the Si-Si bond rupture of SiH-Si under attack by OH⁻ (with N(CH3)4⁺) in aqueous solution, at a corner of a ten-atom cage of silicon with H caps, as on a (111) face (cluster model) (3 extra explicit H2O, [preassociated etchant] = 1 M, associative mechanism) was studied in LC-ωPBE-D3(BJ)/SMD//B3LYP-D4 (remark: this method missed its lab check), where its Gibbs energy barrier at 25 °C (largest rise from the reactants or any minimum reached first) equals 64.2 kJ/mol and its log10 of the Eyring rate per bond in s⁻¹ (25 °C, 1 mol/L of preassociated etchant) equals 1.5.
the breaking of the Si-O bond in a cluster model of SiO2, Si(OH)3-OSi(OH)3, on reaction with HF in the aqueous phase (4 additional explicit waters, etchant concentration 1 mol/L, associative mechanism, alternative to the lowest-energy path located) was studied in r2SCAN-D4/SMD//B3LYP-D4 (remark: this method missed its lab check), where its Gibbs energy barrier at 25 °C (largest rise from the reactants or any minimum reached first) equals 52.6 kJ/mol.
Si-Br acid hydrolysis of Si(SiH3)3-Br with H3O⁺ (halogen-etched Si cluster model, aqueous) (1 M etchant, no further explicit water, direct path not via an adduct) was studied in LC-ωPBE-D3(BJ)/SMD//B3LYP-D4 (remark: this method missed its lab check; with so few waters the barrier may be far off), where its Gibbs energy barrier at 25 °C (largest rise from the reactants or any minimum reached first) equals 207.3 kJ/mol and its log10 of the Eyring rate per bond in s⁻¹ (25 °C, 1 mol/L of etchant) equals -23.5.
the aqueous cleavage of the Si-N bond of Si(OPO(OH)2)(OH)2-NHSiH3 (a cluster model of nitride in phosphoric acid) by water (helped by NH3) (3 additional explicit waters, etchant concentration 1 mol/L, associative mechanism, alternative to the lowest-energy path located) was studied in r2SCAN-D4/SMD//B3LYP-D4 (remark: this method missed its lab check; ωB97M-V's Si-N barriers are far below those from measured etch rates), where its Gibbs energy barrier at 25 °C (largest rise from the reactants or any minimum reached first) equals 57.2 kJ/mol.
Within ωB97M-V/C-PCM//B3LYP-D4, OH⁻-mediated Ti–O bond scission in the TiO2 model cluster Ti(OH)3-OTi(OH)3 in water (hydrolytic pathway, 1 M etchant, 4 added explicit waters) (remark: this method missed its lab check; the metal has fewer neighbors than in many solids, so may react far more easily than its film; the metal may hold too few waters; ωB97M-V's barriers on metals are below measured ones; forms with a further bridge, which can be much lower, were left out) is found to have a Gibbs energy barrier at 25 °C (largest rise from the reactants or any minimum reached first) of 37.0 kJ/mol and a log10 of the Eyring rate per bond in s⁻¹ (25 °C, 1 mol/L of etchant) of 6.3.
the aqueous cleavage of the Si-O bond of Si(OH)3-OB(OH)3⁻ (a cluster model of borosilicate glass) by two HF (associative route in 1 M pre-associated etchant with 3 extra explicit solvent waters, an alternative to the lowest-lying route located) was studied in ωB97M-V/SMD//B3LYP-D4 (remark: this method missed its lab check), where its Gibbs energy barrier at 25 °C (largest rise from the reactants or any minimum reached first) equals 63.7 kJ/mol.
Within PBE0-D3(BJ)/SMD//B3LYP-D4, the reaction Si(OH)3-OAl(OH)2(H2O) + HF (aqueous Si–O cleavage, Al silicate cluster model) (3 extra explicit H2O, [etchant] = 1 M, associative pathway) (remark: this method missed its lab check; the metal has fewer neighbors than in many solids, so may react far more easily than its film; the metal may hold too few waters; forms with a further bridge, which can be much lower, were left out) is found to have a Gibbs energy barrier at 25 °C (largest rise from the reactants or any minimum reached first) of 54.0 kJ/mol and a log10 of the Eyring rate per bond in s⁻¹ (25 °C, 1 mol/L of etchant) of 3.3.
Within LC-ωPBE-D3(BJ)/SMD//B3LYP-D4, the breaking of the In-Sb bond in a cluster model of InSb, In(OH)2(H2O)-SbH2, on reaction with HBr in the aqueous phase (explicit solvation by 3 extra waters, 1 molar etchant in preassociated form, bond from metal to entering group formed first) (remark: this method missed its lab check; the metal has fewer neighbors than in many solids, so may react far more easily than its film; the metal may hold too few waters; ωB97M-V's barriers on metals are below measured ones) is found to have a Gibbs energy barrier at 25 °C (largest rise from the reactants or any minimum reached first) of 117.1 kJ/mol and a log10 of the Eyring rate per bond in s⁻¹ (25 °C, 1 mol/L of preassociated etchant) of -7.7.
Within PBE0-D3(BJ)/SMD//B3LYP-D4, the aqueous cleavage of the Si-O bond of Si(OH)2F-OSi(OH)3 (a cluster model of SiO2) by F⁻ (2 further explicit waters, etchant at 1 mol/L, associative path) (remark: this method missed its lab check) is found to have a Gibbs energy barrier at 25 °C (largest rise from the reactants or any minimum reached first) of 64.6 kJ/mol and a log10 of the Eyring rate per bond in s⁻¹ (25 °C, 1 mol/L of etchant) of 1.5.
Within LC-ωPBE-D3(BJ)/SMD//B3LYP-D4, the reaction in water in which H2O2 oxidizes the Si–H bond of SiH(SiH3)(OH)–H (a molecular model of silicon) (microsolvated by 3 additional H2O, etchant at 1 M, multistep oxidative route, not the lowest identified) (remark: this method missed its lab check) is found to have a Gibbs energy barrier at 25 °C (largest rise from the reactants or any minimum reached first) of 151.2 kJ/mol.
the O-O-bond-conserving cleavage of the Si-N bond of Si(NHSiH3)(NH2)2-NH2 by anionic HO2⁻ in water (cluster model of silicon nitride) (3 extra explicit H2O, [etchant] = 1 M, associative pathway) was studied in LC-ωPBE-D3(BJ)/SMD//B3LYP-D4 (remark: this method missed its lab check; ωB97M-V's Si-N barriers are far below those from measured etch rates), where its Gibbs energy barrier at 25 °C (largest rise from the reactants or any minimum reached first) equals 41.3 kJ/mol and its log10 of the Eyring rate per bond in s⁻¹ (25 °C, 1 mol/L of etchant) equals 5.6.
Within ωB97M-V/SMD//B3LYP-D4, neutral Mo–O bond hydrolysis in MoO2(OH)–OMoO2OH (MoO3 cluster model) in water (hydrolysis pathway, in pure water, 6 extra water molecules treated explicitly) (remark: this method missed its lab check; the metal has fewer neighbors than in many solids, so may react far more easily than its film; the metal may hold too few waters; ωB97M-V's barriers on metals are below measured ones; forms with a further bridge, which can be much lower, were left out) is found to have a Gibbs energy barrier at 25 °C (largest rise from the reactants or any minimum reached first) of 48.8 kJ/mol and a log10 of the Eyring rate per bond in s⁻¹ (25 °C, in pure water) of 4.2.